{"compound": "CaScPt2Ga4", "space_group": "Amm2", "method": "r²SCAN", "nearest neighbours (Pt–Ga) [Å]": 2.58, "nearest neighbours (Ga–Ga) [Å]": 2.59, "nearest neighbours (Ca–Pt) [Å]": 2.85, "nearest neighbours (Sc–Pt) [Å]": 2.86}
{"compound": "orthorhombic Zn5Ni6V", "space_group": "Cmmm", "method": "r²SCAN", "nearest neighbours (V–Ni) [Å]": 2.43, "nearest neighbours (Ni–Zn) [Å]": 2.44}
{"compound": "orthorhombic Ga6Ru5Fe", "space_group": "Immm", "method": "r²SCAN", "nearest neighbours (Ru–Ga) [Å]": 2.52, "nearest neighbours (Fe–Ga) [Å]": 2.67}
{"compound": "orthorhombic GdBa4SbO8", "space_group": "Cmmm", "method": "r²SCAN", "nearest neighbours (Sb–O) [Å]": 1.98, "nearest neighbours (Gd–O) [Å]": 2.26, "nearest neighbours (Ba–O) [Å]": 2.50}
{"compound": "La3CTe", "space_group": "P21/m", "method": "r2SCAN+rVV10", "nearest neighbours (La–C) [Å]": 2.50, "nearest neighbours (La–Te) [Å]": 3.27}
{"compound": "rhombohedral Pa2O4S", "space_group": "R-3m", "method": "r²SCAN", "nearest neighbours (Pa–O) [Å]": 2.20, "nearest neighbours (O–S) [Å]": 3.00}
{"compound": "tetragonal Mg4Ca8Sr", "space_group": "I4/mmm", "method": "r²SCAN", "nearest neighbours (Mg–Mg) [Å]": 3.40, "nearest neighbours (Ca–Mg) [Å]": 3.47, "nearest neighbours (Sr–Ca) [Å]": 4.11}
{"compound": "trigonal IrPrLi2H8", "space_group": "P-3m1", "method": "r²SCAN", "nearest neighbours (Ir–H) [Å]": 1.66, "nearest neighbours (Li–H) [Å]": 2.06, "nearest neighbours (Pr–H) [Å]": 2.52}